r²SCAN+rVV10 predicts that the reaction Ti(NMe2)4 → C8H23N4Ti* + H* (by C-H scission; Ti(NMe2)4 = tetrakis(dimethylamido)titanium) on Cu(111) (clean surface) (lateral cell area: 0.88 nm²) (remark: crowded by its periodic images) has a Bader charge of the reacting Cu atom at the transition state of -0.12 e, a Bader charge of the reacting C atom at the transition state of 0.55 e and a Bader charge of the reacting H atom at the transition state of -0.23 e.